Computed values

Co on the Al site at the coincidence interface between RuAl(110) and Ta-terminated TaN(0001) in the WC structure, 1 solute per 1.51 nm², 6:10 surface unit cell match, twist angle 24.7°, TaN strain 1.6% and -0.5%
functional: DFT-PBEsol
remark: not checked against measurements; an idealized interface, with no sites tried inside the TaN
segregation energy from a substitutional site in bulk RuAl (negative if bound) (most stable site): -0.60 eV

W_Al substitutional defect at the coincidence-site interface of RuAl(110) and TiN(111) with Ti termination of TiN, most compressed Al site, solute density 1/1.64 nm⁻², coincidence cell 13:21, twist 11.3°, ε(TiN) = 1.7%, -1.2%
functional: DFT-r2SCAN
remark: not checked against measurements; an idealized interface, with no sites tried inside the TiN
segregation energy from a substitutional site in bulk RuAl (negative if bound): 0.43 eV

Ni on the Al site at the coincidence interface between RuAl(110) and Si-terminated 3C-SiC(111), 1 solute per 1.64 nm², 13:20 surface unit cell match, twist angle 16.1°, SiC strain 0.8% and -1.3%
functional: RPBE
remark: not checked against measurements; an idealized interface, with no sites tried inside the SiC
segregation energy from a substitutional site in bulk RuAl (negative if bound) (most stable site): -0.75 eV

Ni replacing Ru at the metastable variant of the coincidence interface between RuAl(110) and α-quartz SiO2(0001) with O termination, 1 solute per 1.26 nm², 10:6 surface unit cell match, twist angle 0°, SiO2 strain 1.1% and -1%
functional: RPBE
remark: not checked against measurements; an idealized interface, with no sites tried inside the SiO2; the partner has distorted; the clean interface may be only metastable; the host has moments that may be an artifact; the interface was relaxed in a higher electronic state; the solute relaxes over 1 Å off that site
segregation energy from a substitutional site in bulk RuAl (negative if bound) (most stable site): -0.48 eV

Mo substituting for Al at the Σ5 (210)[001] symmetric tilt grain boundary in RuAl with the CsCl structure, substitutional at the most open Al site, one solute per 1.19 nm²
functional: DFT-r2SCAN
remark: not checked against measurements
segregation energy from a substitutional site in bulk RuAl (negative if bound): -0.01 eV